DFT results

With optPBE-vdW, we obtain for In3Rh2Ru [#123] a volume per atom of 17 A^3/atom.
Calculations on CdMgO6Sn4 [#6] ((001) plane strained biaxially by +2%) with r2SCAN yield a computed band gap of 0.6 eV.
Calculations on CdRb2SiTe4 [#121] with r2SCAN yield a computed band gap of 1.6 eV.
With r2SCAN, we obtain for Cd4PbTe5 [#166] (under an applied pressure of 3 GPa) a volume per atom of 28 A^3/atom.